First-principles data

Co2LaNSi (Cmcm); PBEsol; Poisson's ratio (Hill average) 0.290; longitudinal speed of sound in a polycrystal 6.194 km/s; transverse speed of sound in a polycrystal 3.371 km/s; elastic Debye temperature 469.7 K
Ir4InSe8 (F-43m); PBEsol; Poisson's ratio (Hill average) 0.368; longitudinal speed of sound in a polycrystal 3.339 km/s; transverse speed of sound in a polycrystal 1.524 km/s; elastic Debye temperature 180.4 K
CoCuFeGeSn (Pmma); PBEsol; Poisson's ratio (Hill average) 0.278; longitudinal speed of sound in a polycrystal 5.445 km/s; transverse speed of sound in a polycrystal 3.018 km/s; elastic Debye temperature 417.6 K
CaFe3O4 (Pm-3m); PBEsol; Poisson's ratio (Hill average) 0.335; longitudinal speed of sound in a polycrystal 6.971 km/s; transverse speed of sound in a polycrystal 3.474 km/s; elastic Debye temperature 530.5 K